DFT results

Pb2ZrTiO6 [P21/c] by HSE06 => calculated E$_{gap}$ 2.48 eV
ScCdInO4 [Imma] by MACE-MPA-0 (machine-learned potential) => lowest zone-centre optic mode frequency (negative when imaginary) 89.03 cm^-1
NbBGe$_2$ [R3m] by PET-OMat-S (machine-learned potential) => lowest zone-centre optic mode frequency (negative when imaginary) 61.76 cm^-1
InBi [Pm-3m] by PET-OMat-S (machine-learned potential) => formation energy from the elements 0.09 eV atom⁻¹
GeC [Pm] by PBE => formation energy from the elements 0.72 eV atom⁻¹
PbSe, sheet by PET-MAD-S 1.6 (machine-learned potential) => in-plane ⟨Y$_{2D}$⟩ 41.08 N/m
Ni4FePt3 [I4/mmm] by r2SCAN => net magnetization 0.94 Bohr magnetons per atom
ordered In$_{0.5}$Al$_{0.5}$Sb [P3m1] by revPBE => lowest zone-centre optic mode frequency (negative when imaginary) 41.10 cm^-1
Mg2Sn [P63/mmc], on the lattice of Ti2Sn by LDA (remark: doubtful) => D(E) averaged from about 0.2 eV below to about 0.2 eV above E$_F$ 0.243 states/eV per atom
CaTaO3 [Pm-3m] by r2SCAN => atomic volume 12.8 Å^3/atom
CuTaS$_2$ [P6$_3$mc], (0001) biaxial strain, ε = +3% by r2SCAN => calculated E$_{gap}$ 0.00 eV
SnSe [Cmcm], uniaxial strain ∥ [100]: -1% by rVV10 => longest Se–neighbour distance in the first coordination sphere 3.064 angstrom, mean transverse strain ε$_{trans}$ 0.312 %